Calculated properties

SiHCl(ads) on the mixed Sc–Si termination of ScSi(010) (unit cell edges c < a < b); r2SCAN+rVV10//rev-vdW-DF2 (remark: the same calculation in rev-vdW-DF2 missed its lab check; some starts fell apart, so it may be short-lived); formation energy relative to SiH4(g), HCl(g) and H2(g) -1.70 eV
quartz (silica) (P3_221), Os substitutional on Si, overall spin moment 2 μB when the defect charge is -2, 3 μB when it is -3; HSE06 (remark: a lower electronic state was found; an unsure charge correction; such values missed their lab check); E(q = -2, R_eq of q = -3) − E(q = -2, R_eq of q = -2) 1.48 eV; mean number of phonons emitted (Huang–Rhys factor) on relaxing in charge state -2 from the charge -3 geometry 47; accepting-mode phonon energy ħΩ for charge state -2, along the -2/-3 configuration coordinate 26 meV; E(q = -3, R_eq of q = -2) − E(q = -3, R_eq of q = -3) 1.53 eV; mean number of phonons emitted (Huang–Rhys factor) on relaxing in charge state -3 from the charge -2 geometry 52; accepting-mode phonon energy ħΩ for charge state -3, along the -2/-3 configuration coordinate 25 meV
gas-phase ligand exchange between SiH2Cl2 and Al(CH3)3 to form SiHCl2CH3 and AlH(CH3)2; CCSD(T)//ωB97X-D3(BJ) (remark: not checked against measurements); ΔH of reaction at 298 K -13.9 kJ/mol
gas-phase ion-pair formation e⁻ + SiMe2(SiMe3) → SiMe2⁻ + SiMe3⁺ + e⁻; B2GP-PLYP-D3(BJ)//ωB97X-D3(BJ) (remark: not checked against measurements); thermodynamic threshold energy at 0 K 8.17 eV
freestanding HfO2 membrane with (001) faces and 6 cation layers, derived from the polar oIII polymorph (Pca2_1), c as the polar axis, each termination takes up 2 H2O per cell of area 26 Å², terminations named for their as-cleaved polarity; r2SCAN+rVV10 (remark: not checked against measurements; the film left that phase as it relaxed, and what it became depends on the search; sensitive to the arrangement of H); vacuum level offset ΔE_vac (positive polar face minus negative polar face) 0.01 eV
rutile (titanium dioxide), Mg substitutional on Ti, charge -1, spin 1/2, about Cs symmetry, nucleus: Ti with 6 O at 1.91 to 2.02 Å, 4.54 Å from the atom with the most spin, mean of 2 alike; PBEsol on HSE06 geometries (remark: this charge is never the stable one); A_iso(⁴⁷Ti) 0.00 MHz; ⁴⁷Ti anisotropic hyperfine coupling b (A∥ = a + 2b) -0.15 MHz; ⁴⁷Ti QCC -16.7 MHz; atomic spin population (Voronoi partitioning) -0.001 electrons
cleavage of chlorine from surface-bound NbCl2, with NbCl and Cl both staying adsorbed, on NbSi2(10-12) terminated by silicon; r2SCAN+rVV10//rev-vdW-DF2 (remark: the same calculation in rev-vdW-DF2 missed its lab check; the surface itself rearranges; the saddle has no imaginary mode on a rigid slab); activation energy from the adsorbed reactant 0.25 eV
amorphous SiC:H with a hydrogen content of 42 at.% (simulation cell Si40C44H60), reaction Si-CH3 + H2 → Si-H + CH4 of one molecule with one Si-CH3 bond, one representative site: d(Si–C) = 1.88 Å, attacked Si neighbors 4 C, leaving C neighbors 3 H + 1 Si, ∠Si–C–X = 106°, 108°, 120° from this bond; PBE0-D3(BJ) on r2SCAN+rVV10 geometries (remark: the glass is a bond-switching model); calculated band gap E_g at Γ of the pristine host (no molecule present) 4.47 eV; calculated Γ-point band gap of the supercell in the pre-reaction complex 4.47 eV; calculated E_g (Γ point, TS) 4.44 eV; calculated HOMO–LUMO gap of the product cell at Γ 4.46 eV
6-atom Sb cluster on clean beta-phase Mo2N(001), lowest-energy geometry found, no chemical reaction with the support; r2SCAN+rVV10 (remark: this method missed its lab check; the slab's magnetism may be an artefact); energy gain per atom on clustering of isolated adatoms (positive if clustering is favorable) -0.54 eV; average binding energy per atom of the supported cluster, free-atom reference (positive = bound) 4.18 eV; fragmentation energy, N → 3 + 3 atoms, both fragments adsorbed 0.67 eV
gaseous GeS⁻, doublet, anion of: germanium monosulfide; ωB97X-D3(BJ); Hirshfeld partial charge on germanium -0.39 e; Hirshfeld partial charge on sulfur -0.61 e; Ge Hirshfeld spin population 0.81; S Hirshfeld spin population 0.19
4H-SiC:As (P63mc, [As] = 1.0×10²¹ cm⁻³, 2.08% of C sites), periodic array of neutral dopants, site beside 4 Si (hexagonal), at the undoped r2SCAN lattice, a competing form, moved to the site beside 4 Si (quasi-cubic), site symmetry 3m; r2SCAN (remark: not checked against measurements); E − E(preferred form, site symmetry 3m) 0.04 eV; average As nearest-neighbor distance 2.202 angstrom; shortest As nearest-neighbor distance 2.200 angstrom; d_max(As–NN) 2.202 angstrom; magnitude of the As off-centring from the lattice site 0.02 angstrom
near-interfacial V_O defect with one N atom added, a-Al2O3 on a-SiO2, a-Al2O3 side of interface 1, d = 0.6 Å; r2SCAN (remark: one site in one model; the glass itself may hold the carrier; an unsure charge correction; the same calculation in HSE06 missed its lab check); (+2/+1) charge transition level above the a-Al2O3 VBM 0.46 eV; (+1/0) charge transition level above the a-Al2O3 VBM 0.67 eV
gas-phase dissociation Ru(C2Me2)(CO)3 → Ru(CO)3 + MeC≡CMe, C2Me2: 2-butyne; r2SCAN-D4//ωB97X-D3(BJ) (remark: not checked against measurements); bond dissociation energy (BDE) at 0 K 2.06 eV
layered hexagonal (held flat) Al0.75Sc0.25N with Y on 16.7% of the cation sites, clamped to the wurtzite phase's (0001) plane at -1% biaxial strain, one quasi-random Al28Sc12Y8N48 cell; r2SCAN (remark: not checked against measurements); ΔE relative to the wurtzite film 304.4 meV per formula unit
CF adsorbed on bare Rh(111), coverage 1.01 per nm², intact; vdW-DF2; shortest bond from adsorbate C to surface Rh 2.01 angstrom
3C-silicon carbide (F-43m), Pd substitutional on C, q = +2; PBEsol (partly with r2SCAN force constants) + T-matrix (remark: not checked against measurements; the defect's scattering is probably a little low; a weak resonance can come from the cell's size; from a small supercell, whose images affect the defect strongly); phonon-scattering resonance frequency f_res 2.4 THz
amorphous phase of In-Ga-Zn-O with 1:3:6 cation stoichiometry, Ga atom (bonded to 4 O; 2.49 Å from the defect) at an O vacancy (charge +2; the missing O was bonded to 1 Ga and 3 Zn; nearest metals Zn at 2.1 Å, Zn at 2.4 Å, Ga at 2.5 Å, Ga at 2.9 Å and Zn at 3.2 Å); LAK on r2SCAN geometries (remark: such values missed their lab check; a learned potential made the glass; the structure isn't a minimum in HSE06; includes a lasting rearrangement of the glass; the sign means little, as η is near 1); gallium-71 quadrupolar coupling C_Q -9.4 MHz
the first transition state in the aqueous cleavage of the Si-Si bond of Si(OH)3-SiH2CH3 (a cluster model of carbon-doped silicon) by OH⁻, 3 further explicit waters, etchant at 1 mol/L, associative path; at this point: Si-O forms; ωB97M-V/SMD//B3LYP-D4; Si–Si(leaving group) Wiberg bond index 0.88; net atomic charge of the silicon centre from intrinsic atomic orbitals 1.51 e; net atomic charge of the leaving Si from IAO population analysis 0.52 e; forming-bond Si–O Wiberg index 0.19
reaction TaI5(gas) + 13/4 SiH3CH3(gas) ⟶ TaSi2(solid) + 5/4 SiI4(gas) + 13/4 H2(gas) + 13/4 CH4(gas); CCSD(T) with measured sublimation enthalpies and rev-vdW-DF2's formation energy of the solid; ΔH_298K for the reaction -2.76 eV
regular Al-O bond near the a-Al2O3/a-InGaZn4O7 interface, 2.9 Å into the amorphous Al2O3 from interface 1, total charge 0, reaction: Al-O + H2 → Al-H + H-O; RPBE + transition-state theory with a kT/h prefactor (remark: one path at one site in one model; the reactants have a lower arrangement; not checked against measurements); common logarithm of the forward rate coefficient in s⁻¹, with zero-point correction, at 125 °C 9.5; common logarithm of the forward rate coefficient in s⁻¹, with zero-point correction, at 400 °C 11.1
arsenic triselenide (As2Se3) (C2/m), Ru substitutional on As, 4i Wyckoff site, 6 Se neighbours, mean distance 2.68 Å; HSE06 (remark: may be too deep; less sure for a partly filled d or f shell; a charge may not be stable; the carriers may be the host's own; this method missed its lab check); transition level ε(−/3−) measured from the VBM 1.02 eV; transition level ε(−/3−) measured down from the CBM 0.01 eV
SiO2 on Si0.75Ge0.25(001) strained to Si, Si dangling bond (backed by two Si and one Ge, a centre of the Pb family) near the interface, 0.9 Å into the Si0.75Ge0.25 from interface 1, total charge 0, reaction: Si-H + HF → Si-F + H2; r2SCAN+rVV10 + transition-state theory with a kT/h prefactor (remark: one path at one site in one model; not checked against measurements); common logarithm of the forward rate coefficient in s⁻¹, with zero-point correction, at 125 °C -4.7; common logarithm of the forward rate coefficient in s⁻¹, with zero-point correction, at 400 °C 2.7
gaseous C2F5CN, name: pentafluoropropionitrile; r2SCAN-D4//ωB97X-D3(BJ) (remark: not checked against measurements); adiabatic EA (large bond elongation in the anion) 0.77 eV; anion VDE (highly stretched anion) 3.01 eV
vacancy of B beside an adatom of H in free-standing monolayer h-BN; HSE06 (remark: such sites, shapes and spins missed their lab check); minimum H–N distance for defect charge 0 1.01 angstrom; net atomic charge of H from Bader analysis, charge state 0 0.42 e; total spin magnetisation (q = -1) 1 μB; minimum H–N distance for defect charge -1 1.02 angstrom; net atomic charge of H from Bader analysis, charge state -1 0.50 e; total spin magnetisation (q = -2) 0.0 μB